## vacuum-separated HfO2 (100) slab containing 4 cation planes and constructed from the non-centrosymmetric orthorhombic structure (space group Pca2_1), polar axis c, with 2 H2O taken up on each face per 25 Å² cell
HSE06 on r2SCAN+rVV10 geometries results
remark: not checked against measurements; sensitive to the arrangement of H; the k-mesh can miss a band edge
electron affinity from the bulk CBM, averaged over both surfaces: 0.81 eV

## vacuum-separated Hf0.5Zr0.5O2 (101) slab containing 8 cation planes and constructed from the non-centrosymmetric orthorhombic structure (space group Pca2_1), polar axis c, Hf and Zr in alternate planes, with 1 × (O added as a peroxide) on each face per 37 Å² cell
one-shot HSE06 on r2SCAN+rVV10 orbitals and geometries results
remark: not checked against measurements; it may have no barrier to the lower form; only metastable; the k-mesh can miss a band edge
electron affinity from the bulk CBM at the positive polar surface: 1.32 eV
electron affinity E_vac − EC (bulk EC, surface with negative bound polarization charge): 3.54 eV